Simulation summary

compound, system, functional, volume per atom [Å3/atom]
L12 Pd3Fe, uniaxially strained by -2.4% along [110], PET-OMat-S (machine-learned potential), 14.5